| Formula | Theory | Remark | Result |
|---|---|---|---|
| cubic LaMg(110)/perovskite LaLuO3(100) interface | r2SCAN+rVV10 | this method failed a lab check: work of separation | work of separation 1.57 J/m² |
| film of a-Hf0.9Be0.1O1.9 on 4H-SiC | r2SCAN with hybrid band edges | a learned potential made the glass; this method failed a lab check: barrier for electrons | electron barrier 0.792 eV |
| orthorhombic Si2N2O(110) on tetragonal SnO2(100) | r2SCAN+rVV10 with HSE06 band edges | - | valence offset (film less substrate) 0.96 eV; conduction offset (film less substrate) 4.75 eV |
| orthorhombic YSi(001)/trigonal SrSb2O6(10-12) interface | r2SCAN+rVV10 | this method failed a lab check: work of separation | work of separation 2.15 J/m² |
| Pd(111) on ZrO2(101) (tetragonal zirconia structure) | r2SCAN+rVV10 with HSE06 band edges | - | electron barrier 2.50 eV |
| I-42d MgGeP2(001) on I-42d CdGeAs2(100) | r2SCAN+rVV10 | not checked against measurements | valence offset (film less substrate) -0.62 eV; conduction offset (film less substrate) 0.95 eV |
| hexagonal Nb5N6(0001) on a paraelectric BaAl2O4(0001) substrate | r2SCAN+rVV10 with HSE06 band edges | this method failed a lab check: a barrier's change between two metals on one substrate | electron barrier 0.49 eV; hole barrier 5.14 eV |
| orthorhombic Ba2ZnSb2(110) on tetragonal Ca3BN3(100) | r2SCAN+rVV10 with HSE06 band edges | - | valence offset (film less substrate) 0.25 eV; conduction offset (film less substrate) -0.43 eV |
| stack of two VS2 monolayers | r2SCAN+rVV10 | this method failed a lab check: work of separation | work of separation 0.323 J/m² |
| Fm-3m ScSb(100) on P-6m2 WN(10-10) | r2SCAN+rVV10 | - | work of separation 1.06 J/m²; shortest distance across 2.31 Å; contact potential -0.74 eV |
| tetragonal HgCdTe2(100) [zincblende (110)]/cubic MgAl2O4(110) interface | r2SCAN+rVV10 | - | work of separation 0.50 J/m²; shortest distance across 2.20 Å; interface dipole 0.14 eV |
| WC-type MoP(10-10) on a eulytite-type Bi4Ge3O12(100) substrate | r2SCAN+rVV10 with HSE06 band edges | this method failed a lab check: a barrier's change between two metals on one substrate | hole barrier 2.71 eV |